* Co3AlSi5 in P-1, neutral Si-on-Co antisite (next to 1 Al and 7 Si), 36-atom cell: r2SCAN density of states N(E) averaged over approximately EF ± 0.4 eV 0.335 states/eV per atom
* TiVMoCo in P4mm: MACE-MPA-0 (machine-learned potential) (remark: without LO-TO splitting) ω_max(Γ) 290 cm⁻¹
* MgCo6P4 in P-6m2, Te_P (9-fold site), 1 out of 12: PET-MAD-S 1.6 (machine-learned potential) substitution energy 3.3 eV
* ZrWTi3C5 in R3m, W_Zr^0, 40 atoms per supercell, pure elements as reference: PBEsol energy of formation 1.1 eV
* In3NAsSb in Imm2, S_N, 1 out of 5: r2SCAN+SOC density of states N(E) averaged over approximately EF ± 0.4 eV 0.135 states/eV per atom
* Cs2UO4 in I4/mmm, (100) slab, 6.6 Å slab: PBEsol electron affinity (EA) 2.6 eV
* Sr3In4Ge2 in C2/m, (010) surface, 4.6 Å film: BEEF-vdW workfunction 3.3 eV
* TiNbRu2 in P4/mmm, (110) slab, 6.5 Å slab: r2SCAN (remark: doubtful) density of states N(E) averaged over approximately EF ± 0.2 eV 0.781 states/eV per atom
* MnCoPtAl in F-43m, (110) surface, 8.4 Å film: GAM (remark: doubtful) spin polarization ratio near the Fermi energy -38.25 %
* BPSe4 in I-4, P_i^0, 30 atoms per supercell, pure elements as reference: MACE-MPA-0 (machine-learned potential) energy of formation 0.8 eV
* Sc6GeTe5 in C2/m: r2SCAN E_form -1.3 eV atom⁻¹
* antiperovskite Ca3SnO in Pm-3m, Bi_Sn, Bi doping level: 12.5%: HSE06 theoretical maximum bandgap in the neighbourhood of the Fermi energy 0.387 eV, theoretical HOMO-LUMO energy gap ΔEHL 0.000 eV